Formula, Space group, Case, Method, Remark, Result
gas-phase dissociative electron attachment e⁻ + PCl2(OiPr) → PCl2 + OiPr⁻, -, -, ωB97M-V//ωB97X-D3(BJ), not checked against measurements, 0 K thermochemical limit for the reaction 2.14 eV
the gas-phase dissociative electron attachment e⁻ + OsO3F2 → OsO3F + F⁻, -, -, r²SCAN-D4//ωB97X-D3(BJ), not checked against measurements, 0 K thermochemical limit for the reaction 0.10 eV
gaseous Fe(iPr-amd)3, -, "iPr-amd: N,N'-diisopropylacetamidinato", r²SCAN-D4//PBE0-D3(BJ), a ground state's spin is unsure, energy of the doublet relative to the sextet 14.6 kJ/mol; energy of the quartet relative to the sextet 51.8 kJ/mol
adsorbed CH3C on the Ni/Si-terminated (111) surface of NiSi, -, A = 1.16 nm², rev-vdW-DF2, the surface itself rearranges, work function at an adsorbate density of 10.4 nm⁻² 3.62 eV; mean Bader charge per adsorbate at 10.4 per nm² -1.61 e
aqueous half-reaction [RuF(H2O)5]³⁺ + e⁻ ⇌ [RuF(H2O)5]²⁺, -, -, PBE0-D3(BJ)/SMD//B3LYP-D4 with no outer waters and a literature proton hydration energy, the same calculation in ωB97M-V/SMD missed its lab check; the method's mean absolute error on like measurements is 0.38 V, E° vs SHE 2.26 V
hcp Ru(0001) / 4 atomic planes of W2N (fcc metal with ordered N in half of its octahedral holes)(001) / hcp Ru(0001) junction, -, "bottom-to-top order, 15:5:15 commensurate interface supercell (surface cells per layer), max. strain 2.4%, layer-to-layer twist of close-packed rows 4°, then 4°", RPBE, the same calculation in r2SCAN missed its lab check; an idealized interface; a layer is distorted or partly rebuilt; a lower structure may exist, W_adh (W2N/upper Ru) 3.56 J/m^2
clean (110) facet of W, -, "reaction [C2H5S]* + Hf(NMe2)4 → NMe2* + [C2H5S]Hf(NMe2)3 (Hf(NMe2)4 = tetrakis(dimethylamido)hafnium) at a full inhibitor layer of diethyl sulfide (bound by Et2S → C2H5S* + C2H5*; 2.7 per nm²), less one molecule per cell,, in-plane cell area 1.48 nm², pressure of the gas 10 Pa", transition-state theory on optB88-vdW//r²SCAN+rVV10, "not checked against measurements; from a constrained structure, not a true saddle; the products lie above the transition state; with estimated vibrations", log10[k(250 °C)/s⁻¹] for the adsorbed precursor state reacting -3.7
Y2MgGe2, "P4/mbm, #127", r2SCAN lattice parameters and atomic positions, PBEsol + Boltzmann transport with a constant relaxation time, the same calculation in r2SCAN missed its lab check on Hall coefficients for a constant mean free path, ordinary low-field Hall coefficient RH for B ∥ a at 295 K (negative for electrons) 0.556 ×10⁻¹⁰ m³/C; ordinary weak-field Hall coefficient at 295 K with the field along the c axis (negative for electron-like carriers) 18.2 ×10⁻¹⁰ m³/C; orientationally averaged weak-field ordinary Hall coefficient at 295 K 6.42 ×10⁻¹⁰ m³/C
amorphous In-Ga oxide (In:Ga = 2:1), -, "O atom (neighbours In at 2.09 Å (which has 3 O), In at 2.12 Å (6 O), In at 2.14 Å (5 O); 2.69 Å from the defect) at an O vacancy (charge +1; the missing O was bonded to 3 In; nearest metals In at 1.9 Å, In at 2.1 Å, In at 2.3 Å, In at 3.4 Å and In at 3.4 Å)", LAK on r²SCAN geometries, a learned potential made the glass; this form is never the stable one in HSE06, integrated s spin density within the atom's PAW sphere 0.006 electrons; p component of the local spin magnetization in the PAW sphere 0.052 electrons
N_O defect in a-In-Zn-O (In/Zn = 1/5), -, -, DFT-r2SCAN, "a learned potential made the glass; not checked against measurements, and a related check on crystals missed; the sites that gave a value needn't be typical", "standard deviation over sites of the reaction energy for filling the O vacancy from ½N2 (charge 0 when empty, -1 when filled, Fermi level at the CBM) 0.36 eV; standard deviation over sites of the reaction energy for filling the O vacancy from ½N2 (charge +2 when empty, -1 when filled, Fermi level at the CBM) 0.66 eV"
NH⁺ formation from gas-phase HNC (e⁻ + HNC → NH⁺ + C + 2e⁻), -, parent molecule: hydrogen isocyanide, ωB97M-V//ωB97X-D3(BJ), a ground state's spin is unsure, 0 K thermochemical limit for the reaction 22.57 eV
a-InGaZnO (In:Ga:Zn = 2:1:2), -, "Zn atom (bonded to 4 O at 1.89 to 2.01 Å), quenched structure 1, no defects", LAK on r²SCAN geometries, such values missed their lab check; a learned potential made the glass, ⁶⁷Zn C_Q 25.5 MHz